Computed values

1. trigonal ordered GaAs0.5Sb0.5 (space group P3m1): r²SCAN computed energy gap between occupied and unoccupied states 0.000 eV
2. monoclinic LuYF6 (space group P2/m), point defect Hf_Y, site fraction 1/4: GGA-PBEsol computed energy gap between occupied and unoccupied states 0.000 eV
3. galena (PbS) (space group Fm-3m), neutral S-on-Pb antisite, 32-atom cell: HSE computed energy gap between occupied and unoccupied states 0.076 eV, largest local magnetic moment (spin contribution) 0.481 Bohr magnetons
4. monoclinic ordered In0.8Ga0.2As0.8Sb0.2 (space group Cm), point defect As_In^{×} (site 2 of 4), 30 atoms per supercell: GGA-PBEsol computed energy gap between occupied and unoccupied states 0.000 eV
5. monoclinic SnSSe (space group Cm), point defect As_Se (site 3 of 3), As doping level: 25%: GGA-PBE computed energy gap between occupied and unoccupied states 0.000 eV
6. monoclinic ordered Ge2.5Si0.5N4 (space group Pm), point defect Al_Ge (site 2 of 5), site fraction 1/10: GGA-PBEsol computed energy gap between occupied and unoccupied states 0.000 eV
7. sperrylite (platinum diarsenide), point defect S_As, S doping level: 3.12%: GGA-PBE computed energy gap between occupied and unoccupied states 0.000 eV
8. monoclinic Mo2FeAgO8 (space group P2), point defect V_O^{×} (site 1 of 4), 24 atoms per supercell: HSE (remark: not the ground state) computed energy gap between occupied and unoccupied states 1.110 eV, total magnetic moment per cell 8 Bohr magnetons, largest local magnetic moment (spin contribution) 3.558 Bohr magnetons
9. trigonal ordered Sn0.5Ge0.25Si0.25 (space group P3m1), point defect In_Sn (next to 1 Si and 3 Sn), In doping level: 25%: PBE+D3 computed energy gap between occupied and unoccupied states 0.000 eV
10. trigonal GaIn2PAs2 (space group P3m1), point defect Ga_As^{×} (next to 3 Ga and 1 In), 24 atoms per supercell: DFT-LDA computed energy gap between occupied and unoccupied states 0.000 eV
11. antifluorite potassium monoxide (space group Fm-3m), point defect Cu_i^{×}, 48 atoms per supercell: GGA-PBEsol computed energy gap between occupied and unoccupied states 0.742 eV
12. rhombohedral Ti2Si3C5 (space group R3m), point defect P_Si (site 2 of 3), P doping level: 11.1%: GGA-PBE computed energy gap between occupied and unoccupied states 0.000 eV
13. trigonal AlGaInAs3 (space group P3m1), point defect Sn_Al, site fraction 1/4: GGA-PBE computed energy gap between occupied and unoccupied states 0.000 eV
14. monoclinic SnGeSi (space group Pm), point defect V_Sn^{×} (next to 2 Ge, 1 Si and 1 Sn), 24 atoms per supercell: DFT-LDA computed energy gap between occupied and unoccupied states 0.000 eV
15. tetragonal ordered Mo0.5W0.5O3 (space group P4mm): PBE+rVV10L computed energy gap between occupied and unoccupied states 0.183 eV
16. monoclinic ZnMnS2 (space group Cm), point defect Al_Zn, site fraction 1/8: PBE0 computed energy gap between occupied and unoccupied states 0.000 eV
17. scheelite-type silver perrhenate, point defect V_Ag^{×}, 48 atoms per supercell: PBE0+D3(BJ) (remark: doubtful: the result may have an error that comes from the set-up or the analysis) computed energy gap between occupied and unoccupied states 0.000 eV
18. LiBiO3 (space group R-3c): HSE06@PBE computed energy gap between occupied and unoccupied states 1.495 eV
19. tetragonal NbOCl3 (niobium(V) oxychloride) (space group P-42_1m), point defect N_O, N doping level: 25%: rev-vdW-DF2 computed energy gap between occupied and unoccupied states 0.000 eV
20. hexagonal ordered MoS1.5Te0.5 (space group P-6m2), point defect Sb_Te, site fraction 1/6: DFT-LDA computed energy gap between occupied and unoccupied states 0.000 eV
21. orthorhombic Ta2O5 (tantalum(V) oxide) (space group Cmmm), point defect N_O (site 2 of 3), N doping level: 10%: GGA-PBE computed energy gap between occupied and unoccupied states 0.000 eV
22. monoclinic Ge2N2O (space group Cm), point defect P_O, site fraction 1/6: HSE06@PBE computed energy gap between occupied and unoccupied states 2.083 eV, total magnetic moment per cell 1 Bohr magnetons, largest local magnetic moment (spin contribution) 0.302 Bohr magnetons
23. monoclinic SiO2 (silicon dioxide) (space group C2), point defect Sb_Si (site 3 of 3), site fraction 1/8: r2SCAN0 computed energy gap between occupied and unoccupied states 3.173 eV, total magnetic moment per cell 1 Bohr magnetons, largest local magnetic moment (spin contribution) 0.219 Bohr magnetons
24. monoclinic Sn3S5Se (space group Cm), point defect As_S (site 5 of 5), As doping level: 10%: DFT-LDA computed energy gap between occupied and unoccupied states 0.000 eV
25. TlGaSSe (space group P-6m2), Pb substituting for Ga, 12.5% Pb: rVV10 computed energy gap between occupied and unoccupied states 0.000 eV
26. Zn2STe (space group R3m), neutral Zn-on-Te antisite, 28-atom cell: mBJ computed energy gap between occupied and unoccupied states 0.931 eV
27. Cd5HgTe6 (space group P3m1): WC computed energy gap between occupied and unoccupied states 0.147 eV
28. orthorhombic ordered Cd0.5Mg0.5S0.75Se0.25 (space group Pmm2), point defect Bi_Mg (next to 4 S), Bi doping level: 25%: HSE computed energy gap between occupied and unoccupied states 0.231 eV, largest local magnetic moment (spin contribution) 0.357 Bohr magnetons
29. trigonal tellurium (space group P3_221), point defect I_Te, biaxial ε∥ = +1% on (0001), 5.56% I: r2SCAN+rVV10 computed energy gap between occupied and unoccupied states 0.000 eV
30. L12 SnPd3 (space group Pm-3m), point defect Bi_Sn, site fraction 1/8: GGA-PBE computed energy gap between occupied and unoccupied states 0.000 eV
31. monoclinic ordered Ge0.9Si0.1 (space group Cm), point defect V_Ge^{×} (site 7 of 9), 30 atoms per supercell: RPBE computed energy gap between occupied and unoccupied states 0.000 eV
32. trigonal Sn5SiGe6 (space group P3m1): HSE computed energy gap between occupied and unoccupied states 0.000 eV